the reaction Mo(CH2CHCH2)Cp(CO)2* → MoCp(CO)2* + CH2CHCH2* on Mo(110) precovered with 1.1 (Cp) per nm², 1.75 nm² cell
functional: harmonic transition-state theory on optB88-vdW//rev-vdW-DF2
remark: the same calculation in rev-vdW-DF2 missed its lab check on clean surfaces' barriers; the saddle has no imaginary mode on a rigid slab; may be too fast, as any rise to the separated fragments isn't counted
log10 γ (reaction probability per gas-phase collision with the surface, no blocking by the layer, 300 °C): 0.0